rSCAN predicts that rhombohedral HfCl₃ (hafnium trichloride) [#148] (remark: doubtful: it includes the strain energy of another functional's geometry) has an energy relative to the P-31m structure of -0.06 meV/atom.